Simulation summary

r²SCAN run on AuAl (space group #11), C at a vacancy of Au near Au on Al's site, replacing one 2e Al atom whose nearest neighbor is Au at 2.59 Å, cell with β = 92° (remark: may depend on the cell's size) finished: displacement of the C atom from the nearest ideal Au lattice site = 1.01 Å